Calculated properties

ωB97M-V//ωB97X-D3(BJ) gives the oxidative addition IrH(CO)$_{3}$(g) + HI(g) → IrH$_{2}$I(CO)$_{3}$(g) (remark: this method missed its lab check on activation energies) an activation enthalpy at 298 K (from separated reactants, singlet path) of -18.3 kJ/mol.

PW6B95-D3(BJ)//ωB97X-D3(BJ) predicts that the gas-phase ligand exchange NbI5 + SiH2Cl2 → NbHI4 + SiHCl2I (remark: not checked against measurements) has an activation enthalpy at 298 K (from separated reactants, singlet path) of 47.1 kJ/mol.

PBE0-D3(BJ)//ωB97X-D3(BJ) predicts that the gas-phase ligand exchange CuI + SiCl4 → CuCl + SiCl3I (remark: not checked against measurements; the saddle lies below the separated products) has an activation enthalpy at 298 K (from separated reactants, singlet path) of 37.4 kJ/mol.

r²SCAN-D4//ωB97X-D3(BJ) predicts that the metathesis reaction Mo(CH$_{3}$)$_{2}$F$_{4}$ + Al(CH$_{3}$)$_{3}$ → Mo(CH$_{3}$)$_{3}$F$_{3}$ + Al(CH$_{3}$)$_{2}$F in the gas phase (remark: not checked against measurements; a lower saddle may exist) has an activation enthalpy at 298 K (from separated reactants, singlet path) of -38.6 kJ/mol.